DFT-r2SCAN gives MgCoRhAl [F-43m] a colour CIELAB (L*) of 84, a colour CIELAB (a*) of -3, a colour CIELAB (b*) of 10 and a colour CIELAB (C*) of 10.

DFT-r2SCAN predicts that La2CdPtO6 [P21/c] has a hole mass (along b) of 1.9 m_e, a hole mass (at 10° from a) of 2.1 m_e and a hole mass (at 10° from the normal to the ab plane) of 2.6 m_e.